Simulation summary

- monoclinic HfO2 in P2_1/c, O vacancy, fourfold O site, charge +2: r2SCAN + T-matrix (remark: not checked against measurements; the defect's scattering is probably a little low; a charged defect's resonance can depend on the cell's size; the host's anharmonic force constants fit less well than usual; a lower structure may have been missed; this charge state may not be the stable one) lowest phonon resonance frequency (sharp or broad resonance) in the scattering phase shifts 5.3 THz